Simulation summary

Within PBEsol on HSE06 geometries, a Si dangling bond (backed by three O) with added F (charge 0; 5.6 Å into the amorphous SiO2 from the interface; nearest its centre are F at 0.8 Å, Si at 0.8 Å and O at 2.0 Å) in a stack of nitrided SiO2 on Si(001) (remark: atoms' shifts narrowly missed their lab check; one small model of the interface) is found to have an initial-state Si 2p binding-energy shift caused by the defect (mean over 2 atoms 3.6 Å from the defect's centre) of -0.03 eV and an initial-state Si 2p binding-energy shift caused by the defect (one atom 3.7 Å from the defect's centre) of -0.11 eV. Within PBEsol on HSE06 geometries, interstitial H (charge -1; 7.4 Å into the Si from the Si/SiO2 interface at the channel's lower face; nearest its centre are H at 0.0 Å, Si at 1.7 Å and Si at 2.4 Å) in a stack of HfO2/SiO2 on Si(001) (remark: atoms' shifts narrowly missed their lab check; one small model of the interface) is found to have an initial-state Si 2p binding-energy shift caused by the defect (mean over 2 atoms 2.9 Å from the defect's centre) of -0.23 eV, an initial-state Si 2p binding-energy shift caused by the defect (one atom 4.2 Å from the defect's centre) of -0.49 eV, an initial-state Si 2p binding-energy shift caused by the defect (one atom 4.3 Å from the defect's centre) of -0.22 eV, an initial-state Si 2p binding-energy shift caused by the defect (mean over 2 atoms 4.4 Å from the defect's centre, the lower in value of 2 sorts there) of -0.21 eV, an initial-state Si 2p binding-energy shift caused by the defect (one atom 4.4 Å from the defect's centre, the higher in value of 2 sorts there) of -0.17 eV and an initial-state Si 2p binding-energy shift caused by the defect (one atom 4.5 Å from the defect's centre) of -0.19 eV.